First-principles data

Ba2AuO2I (R-3m), neutral I-on-Au antisite, 24-atom cell; r2SCAN; mean outward relaxation of the nearest neighbours around the defect 0.166 Å; largest atomic shift in the host crystal 0.166 Å
Ba2Bi2S5 (C2/m), neutral H interstitial, 36-atom cell, from the pure elements; PBEsol; defect formation enthalpy ΔHf 0.94 eV